Simulation summary

Pb₄GaTaO₈ (Cmmm) by r²SCAN => longest distance from Pb to its first shell of neighbours 2.789 Å
Fe2Co2Sn (R-3m) by LDA => bulk modulus 206 GPa
La4Ag3Li (Pmm2) by PBEsol (remark: doubtful: it relaxed to a cell whose proportions differ from the given one's by over 8%) => density of states within about 0.2 eV of the Fermi level 1.085 states/eV per atom
AlPTe₂Se₂ (P1) by HSE06 => volume 30.9 Å³ per atom
LuYO4 (Cm) by PBEsol => mean electron mass 4.34 electron masses
CuCo₃Al₂ (P4/mmm) by r²SCAN (remark: doubtful: it relaxed to a cell whose proportions differ from the given one's by over 8%) => bulk modulus 162 GPa
NiCu₆ (C2/m) by HSE06 => calculated band gap 0.00 eV
CsCl-type CoSi (Pm-3m) by WC => density of states within about 0.2 eV of the Fermi level 0.901 states/eV per atom, mean Fermi velocity 2.487 10⁵ m/s, spin polarisation near the Fermi level -54.24 %, largest spin moment on one atom 0.489 μB
ordered Hg₀.₄Zn₀.₆S₀.₂Te₀.₈ (R3m) by HSE06 => calculated band gap 0.46 eV
W₂N (P3̄1m) by r2SCAN+rVV10 => volume 12.2 Å³ per atom
Pd₆PTe₂ (I4mm) by TM => density of states within about 0.2 eV of the Fermi level 0.597 states/eV per atom
Rb2SiH6 (Fm-3m), -1% biaxial strain in the (111) plane by PET-OMAD-S (machine-learned potential) => volume 14.0 Å³ per atom